DFT results

| compound | system | theory | lowest optical phonon at the zone centre (negative if imaginary) [cm⁻¹] | mean electronic relative permittivity | long-wavelength refractive index (mean over directions) |
|---|---|---|---|---|---|
| 2H-SSeW | +1% equibiaxial strain in (0001) | PBE+D3(BJ) | 27.33 | 12.53 | 3.540 |